Calculated properties

indium substituting for hafnium near the interface of amorphous HfO2 on amorphous In2O3 (layer: amorphous HfO2, distance from interface 1: 2.2 Å, bonded atoms: 6 O) was studied in HSE06 (remark: one site in one model; a metastable level; this method missed its lab check; includes rebonding), where its ε_vert(0→-1) − E_VBM(a-In2O3) equals 2.75 eV, its relaxation energy after the vertical transition from charge 0 to -1 equals 1.67 eV and its ΔQ (0/-1) equals 8.6 amu^½ Å.